Computed values

We ran DFT (r2SCAN) on a (110)-oriented Be2GeO4 surface in #82 and found that its surface energy per unit area is 1.42 J/m2. When a (011) slab of GeTe2 (germanium ditelluride) in #43 is calculated with DFT (r2SCAN), the surface energy per unit area is 0.18 J/m2.